Computed values

wurtzite AlN, Si replacing Al (Si(Al)), q = 0, S = 1/2, approximate Cs symmetry; DD-PBE0 on HSE06 geometries (remark: this charge is never the stable one); net spin on all the Al atoms: 0.39 electrons; net spin on all the N atoms: 0.38 electrons; net spin on all the Si atoms: 0.23 electrons
α-Al2O3 (R-3c), Si on Al's site next to a vacancy of Al, charge +1, spin 3/2, about C3 symmetry; PBEsol on HSE06 geometries (remark: the ground state is unsure); net spin on all the Al atoms: -0.01 electrons; net spin on all the O atoms: 3.01 electrons; net spin on all the Si atoms: 0.00 electrons
diamond cubic Si (Fd-3m, cubic), O-Al pair (Oᵢ–Al(Si)), q = 0, S = 1/2, approximate Cs symmetry; HSE06 hybrid DFT (remark: this charge is never the stable one; probably depends on the cell's size; sensitive to the k-mesh); net spin on all the Al atoms: 0.13 electrons; net spin on all the O atoms: 0.03 electrons; net spin on all the Si atoms: 0.84 electrons
beta-Si₃N₄ (P6₃/m, hexagonal), vacancy-Al pair (Vac(N)–Al(Si)), net charge -1, electron spin 1/2, host N site with 3 bonds to Si averaging 1.73 Å, symmetry close to Cs; HSE06 hybrid DFT; net spin on all the Al atoms: 0.09 electrons; net spin on all the N atoms: 0.29 electrons; net spin on all the Si atoms: 0.62 electrons